Simulation summary

With scalar-relativistic r2SCAN, we obtain for a pair of neutral P and W atoms in vacuum (most stable electronic state found) a highest occupied orbital energy (0.6 Å apart) of -4.19 eV, a highest occupied orbital energy (0.7 Å apart) of -4.10 eV, a highest occupied orbital energy (0.8 Å apart) of -4.13 eV, a highest occupied orbital energy (0.9 Å apart) of -4.28 eV, a highest occupied orbital energy (1 Å apart) of -4.10 eV and a highest occupied orbital energy (1.1 Å apart) of -4.16 eV.
Calculations on an R-stacked WS2(top)/MoS2(bottom) bilayer in the AbA BcB registry (stacking listed bottom to top, anions in uppercase, strained to a common in-plane lattice constant, symmetric dual-gate doping, electronic temperature 300 K, fixed atomic positions) with rev-vdW-DF2 with spin-orbit coupling (remark: not checked against measurements) yield a share of the carriers on layer 1 from the bottom with 0.3×10¹³ electrons per cm² of 0.91, a share of the carriers on layer 2 from the bottom with 0.3×10¹³ electrons per cm² of 0.09, a share of the carriers on layer 1 from the bottom with 1×10¹³ electrons per cm² of 0.86, a share of the carriers on layer 2 from the bottom with 1×10¹³ electrons per cm² of 0.14, a share of the carriers on layer 1 from the bottom with 3×10¹³ electrons per cm² of 0.76 and a share of the carriers on layer 2 from the bottom with 3×10¹³ electrons per cm² of 0.24.
Calculations on ScHCl⁺ formation from gas-phase ScHCl2 (e⁻ + ScHCl2 → ScHCl⁺ + Cl + 2e⁻) with B2GP-PLYP-D3(BJ)//ωB97X-D3(BJ) (remark: not checked against measurements) yield a thermochemical threshold energy at 0 K of 12.20 eV.
With HSE06 ΔSCF on r2SCAN geometries, we obtain for the carbon–gallium complex (C(Si)–Ga(Si)) in diamond cubic Si [Fd-3m] (charge -1, atom: Ga with 1 C at 2.15 Å and 3 Si at 2.44 Å, part of the defect) (remark: such values missed their lab check, which had only other elements; one k-point can split like atoms by about 0.3 eV) a core-level Ga 2p binding-energy shift (relative to Ga on Si's site at charge -1) of 0.41 eV.
With RPBE//rev-vdW-DF2, we obtain for SiFCH3* → CH3* + SiF* on Si-terminated NiSi2(111) (remark: not checked against measurements) a reaction energy (each species adsorbed separately) of -0.05 eV.
With TASK on r2SCAN geometries, we obtain for Fd-3m Si with [Sb_Si] = 1.5×10²¹ cm⁻³ (3.12% of lattice sites) (periodic neutral impurities, r2SCAN lattice of the undoped host, spin-orbit coupling neglected) (remark: not checked against measurements) a Fermi level above the conduction band edge (undoped host with as many electrons in rigid bands) of 0.361 eV and a density of states at the Fermi level (undoped host with as many electrons in rigid bands) of 7.6e+21 per eV per cm³.
With DFT (PBEsol), we obtain for an indium substitutional on gallium (In(Ga)) in zinc-blende GaP (neutral charge state) a distance from In to P (the 4 nearest P) of 2.50 Å and a stretching force constant between In and P (the 4 nearest P) of 6.8 eV/Å².
With LAK + Boltzmann transport with a constant mean free path, we obtain for rhombohedral La2CCl [R-3m] (DFT-r2SCAN optimised crystal structure) (remark: the same calculation in r2SCAN missed its lab check; so anisotropic that a polycrystal's value can lie far from the mean) an ordinary weak-field Hall coefficient at 295 K (negative if electron-like) (field along a) of -2.88 ×10⁻¹⁰ m³/C, an ordinary weak-field Hall coefficient at 295 K (negative if electron-like) (field along c) of -4.79 ×10⁻¹⁰ m³/C and an ordinary weak-field Hall coefficient at 295 K (negative if electron-like) (averaged over directions) of -3.51 ×10⁻¹⁰ m³/C.
Calculations on an O atom (neighbours Ga at 1.83 Å (which has 3 O), In at 2.22 Å (5 O), In at 2.26 Å (6 O); 3.17 Å from the defect) at an O vacancy (charge +1; the missing O was bonded to 2 Ga and 1 Zn; nearest metals Ga at 1.8 Å, Ga at 1.8 Å, Zn at 2.7 Å, Ga at 3.5 Å and Zn at 3.5 Å) in amorphous In-Ga-Zn-O (In:Ga:Zn = 2:3:1) with LAK on r2SCAN geometries (remark: a learned potential made the glass; this form is never the stable one in HSE06) yield a net s spin on the atom (in its PAW sphere) of 0.004 electrons and a net p spin on the atom (in its PAW sphere) of 0.128 electrons.
Calculations on Si-site Ni impurity at the basal 90° Shockley partial dislocation with C core in hexagonal SiC [P63mc] (4H polytype, Burgers vector 1/3⟨1-100⟩, line along ⟨11-20⟩, glide plane (0001), core structure: glide set, with the double-period reconstruction, one defect per 12.3 Å of line) with DFT (r2SCAN) (remark: this method missed its lab check in Si) yield a binding energy to the dislocation (positive if they attract, Fermi level 0.48 eV above the valence band) of 1.41 eV and a binding energy to the dislocation (positive if they attract, Fermi level 2.4 eV above the valence band) of 1.03 eV.
Calculations on the reaction S(surface) + HCl(g) + 1/2 H2(g) → Cl(surface) + H2S(g) on single-layer MoS2 after substitution of 2.9 S/nm² by Cl (surface unit cell of 1.40 nm²) with r2SCAN+rVV10 (remark: not checked against measurements) yield a mean reaction energy (from zero up to this coverage) of 1.66 eV and a mean reaction energy (from 1.4 per nm² up to this coverage) of 1.63 eV.
Calculations on gaseous ZrCl4(PMe3) (name: tetrachloro(trimethylphosphine)zirconium) with binary-encounter-Bethe (BEB) theory on Hartree-Fock orbitals with an ωB97M-V threshold (remark: not checked against measurements; Hartree-Fock's electronic state may differ from DFT's) yield a peak total electron-impact ionization cross section of 27.2 Å² and an electron energy at the peak of the ionization cross section of 72 eV.
Calculations on gaseous IrOF4 (name: tetrafluorooxoiridium) with B2GP-PLYP-D3(BJ)//ωB97X-D3(BJ) (remark: not checked against measurements) yield a vertical ionization energy of 11.28 eV, an adiabatic ionization energy of 11.08 eV, a vertical electron affinity of 3.66 eV, an adiabatic electron affinity of 4.46 eV and an anion vertical detachment energy of 5.15 eV.
With optB88-vdW//rev-vdW-DF2, we obtain for CH3CHCH2 on the (0001) surface of ruthenium (remark: the same calculation in rev-vdW-DF2 missed its lab check) an adsorption energy (negative if bound) of -1.32 eV and a formation energy (against CH4(g) and H2(g)) of 1.49 eV.
Calculations on an I atom (in I2Si; bonded to Si, and to Ni of the surface; one of 2 alike) of reacted SiI4 (split into I2Si (on Ni and Si) and 2 × I (on Ni and Si)) on clean NiSi(010) surface (indexed in Pnma with b as the shortest axis) (θ = 0.89 nm⁻²) with r2SCAN on r2SCAN+rVV10 geometries (remark: the thin slab distorts; the surface is metastable, as it has a lower form; other products may be lower) yield a Bader charge of I (ground state) of -0.39 e, a Bader charge of I (with the core hole, counting its charge) of 0.02 e, an adsorbate's gain of Bader electrons with the core hole (which overstates the charge transfer) of 0.82 and a range of the initial-state I 3d5/2 shifts over the like atoms (highest less lowest) of 0.06 eV.
Calculations on an O atom (bonded to 3 Ga; 2.90 Å from the defect) at an O vacancy holding two H (charge +2; as one H on metal and a hydroxyl; the missing O was bonded to 3 Ga; nearest metals Ga at 1.8 Å, Ga at 1.8 Å, Ga at 2.6 Å, Ga at 3.1 Å and Ga at 3.5 Å) in am-Ga2O3 with DFT (r2SCAN) (remark: not checked against measurements; a learned potential made the glass; without the cell's charged background, about 0.2 eV higher per unit of positive charge; with the core hole its sign may differ) yield an initial-state O 1s binding-energy shift (relative to its element's mean in the defect-free film) of 0.43 eV and an initial-state O 1s binding-energy shift (relative to the same atom without the defect) of 0.22 eV.
Calculations on an O vacancy with added H near the interface of amorphous HfO2 on amorphous InGaZn4O7 (0.1 Å into the amorphous InGaZn4O7 from interface 2) with DFT (r2SCAN) (remark: one site in one model; shallow levels aren't counted; the passivant doesn't stay bonded at the defect; includes a wider rearrangement of the stack; its depth differs with its charge) yield a stable charge across the gap of amorphous InGaZn4O7 of 3 e.
Calculations on the reaction SiI2N(C(CH3)(NCH3))(CH3)* → SiIN(C(CH3)(NCH3))(CH3)* + I* on Sc/Si-terminated ScSi(010) (axes c < a < b) with harmonic transition-state theory on RPBE//rev-vdW-DF2 (remark: the program warned about an electronic state; the saddle is mainly another motion than the bond's breaking) yield a log10 of the forward rate constant in s⁻¹ (200 °C) of 11.9, a log10 of the forward rate constant in s⁻¹ (300 °C) of 12.1, a log10 of the forward rate constant in s⁻¹ (400 °C) of 12.1 and a log10 of the backward rate constant in s⁻¹ (300 °C, per site at unit coverages) of -6.1.
Calculations on vacant O site in amorphous In–Zn oxide (In:Zn = 1:5) (model 3 (150 atoms/cell), Fermi level at EC, reservoir ½O2) with HISS (remark: a learned potential made the glass; not checked against measurements; corrected for the glass's own relaxation) yield a formation energy at the most stable site (charge +2) of 2.81 eV.
With HSE06 ΔSCF on r2SCAN geometries, we obtain for a Zn atom (neighbours O at 1.89, 1.96 and 1.97 Å; H at 1.74 Å; nearest metal Zn at 2.96 Å; 1.74 Å from the defect) at an O vacancy holding one H (charge +1; as H on metal; the missing O was bonded to 2 In and 2 Zn; nearest metals In at 1.9 Å, Zn at 1.9 Å, In at 2.4 Å, Zn at 2.4 Å and Zn at 3.7 Å) in amorphous In-Ga-Zn-O (In:Ga:Zn = 2:1:3) (remark: not checked against measurements; a learned potential made the glass; without the cell's charged background, about 0.2 eV higher per unit of positive charge) a core-level Zn 2p binding-energy shift (relative to its element's mean in the defect-free film) of 0.39 eV.
Calculations on the aqueous cleavage of the Si-O bond of SiF3-OSiH3 (a cluster model of SiO2) by HO2⁻ (keeping its O-O bond) (3 further explicit waters, etchant at 1 mol/L, associative path) with ωB97M-V/C-PCM//B3LYP-D4 (remark: this method missed its lab check) yield a Gibbs energy of the fourth transition state relative to the separated reactants (3 H transfers, 25 °C) of -11.1 kJ/mol, a Gibbs energy of the fourth intermediate relative to the separated reactants (adduct, 25 °C) of -34.5 kJ/mol and a Gibbs energy of the product complex relative to the separated reactants (25 °C) of -50.0 kJ/mol.
With rev-vdW-DF2//r2SCAN+rVV10, we obtain for the reaction 1/2 I2(g) → I(surface) on bare Al(110) following iodine adsorption, 8.9 × 10¹⁴ cm⁻² I added (surface unit cell of 0.90 nm²) (remark: r2SCAN+rVV10 missed its lab check; a rebuilt layer, which a real surface needn't reach) a mean reaction energy (from zero up to this coverage) of -1.41 eV and a mean reaction energy (from 6.7 per nm² up to this coverage) of -1.20 eV.
With RPBE, we obtain for diffusion of the interstitial O along the Σ9 (221)[1-10] symmetric tilt grain boundary in CsCl-type NiAl (remark: not checked against measurements) a segregation energy from the same defect in bulk NiAl (negative if bound) of -1.77 eV.
With r2SCAN+rVV10 + transition-state theory with a kT/h prefactor, we obtain for an Hf2=O• dangling bond near the a-HfO2/1L WSe2 interface (1.5 Å into the amorphous HfO2 from interface 1, total charge 0, reaction: O-H + H′2 → O-H′ + HH′) (remark: one path at one site in one model; not checked against measurements) a log10 of the zero-point-corrected forward rate per second (at 125 °C) of -32.3, a log10 of the zero-point-corrected forward rate per second (at 400 °C) of -13.6, a log10 of the zero-point-corrected reverse rate per second (at 125 °C) of -31.7 and a log10 of the zero-point-corrected reverse rate per second (at 400 °C) of -13.2.